Computed values

At the r2SCAN meta-GGA level, the (10-11) surface of ThCu2 (P6/mmm, No. 191) (t_film = 10.1 Å) shows an average nearest-neighbor distance of 2.626 Å, a distance between the top and bottom atomic planes of the slab of 7.757 Å and a shortest nearest-neighbor distance of 2.457 Å.
At the DFT (PBEsol) level, the (010) surface of SrCaSi (Pnma) (4.9 Å film) shows an average nearest-neighbor distance of 2.929 Å, a distance between the top and bottom atomic planes of the slab of 2.998 Å and a shortest nearest-neighbor distance of 2.878 Å.
According to DFT (PBEsol), the (11-20) surface of InGaSb2 (P3m1, No. 156) (t_film = 6.7 Å) has an average nearest-neighbor distance of 2.687 Å, a distance between the top and bottom atomic planes of the slab of 5.114 Å and a shortest nearest-neighbor distance of 2.621 Å.
According to DFT (PBE), the (001) surface of baddeleyite-type TaNO (t_film = 10.3 Å) has an average nearest-neighbor distance of 1.977 Å, a distance between the top and bottom atomic planes of the slab of 9.948 Å and a shortest nearest-neighbor distance of 1.919 Å.
According to PBE+D3(BJ), a sheet of BiSb3Se2Te4 (Cm) (2 layers) has an average nearest-neighbor distance of 2.979 Å, a geometric thickness (center to center of the outermost atoms) of 17.00 Å and a mean layer spacing of 9.876 Å.
According to DFT (PBEsol), the (010) surface of dicalcium cuprate (Immm, No. 71) (t_film = 3.8 Å) has an average nearest-neighbor distance of 2.013 Å, a distance between the top and bottom atomic planes of the slab of 2.455 Å and a shortest nearest-neighbor distance of 1.865 Å.
According to DFT (PBE), the (10-10) surface of Hf2S (P63/mmc) (5.9 Å film) has an average nearest-neighbor distance of 2.537 Å, a distance between the top and bottom atomic planes of the slab of 4.472 Å and a shortest nearest-neighbor distance of 2.505 Å.
According to DFT (PBE), the (100) surface of Li9Al4 (P-1) (13.0 Å film) has an average nearest-neighbor distance of 2.700 Å, a distance between the top and bottom atomic planes of the slab of 12.83 Å and a shortest nearest-neighbor distance of 2.626 Å.
At the rev-vdW-DF2 level, a sheet of GeGa2Te4 (R3m) (2 layers) shows an average nearest-neighbor distance of 2.795 Å, a geometric thickness (center to center of the outermost atoms) of 23.52 Å and a mean layer spacing of 13.27 Å.
At the rev-vdW-DF2 level, a two-dimensional crystal of SnSb2Te4 (R-3m, No. 166) (thickness of 2 layers) shows an average nearest-neighbor distance of 3.075 Å, a geometric thickness (center to center of the outermost atoms) of 25.00 Å and a mean layer spacing of 13.88 Å.
According to DFT (PBEsol), the (11-20) surface of Ga3Al2P5 (R3m) (3.9 Å film) has an average nearest-neighbor distance of 2.287 Å, a distance between the top and bottom atomic planes of the slab of 2.355 Å and a shortest nearest-neighbor distance of 2.282 Å.
According to DFT (PBE), the (010) surface of PtNiSi2 (Pmn21) (10.8 Å film) has an average nearest-neighbor distance of 2.348 Å, a distance between the top and bottom atomic planes of the slab of 9.716 Å and a shortest nearest-neighbor distance of 2.297 Å.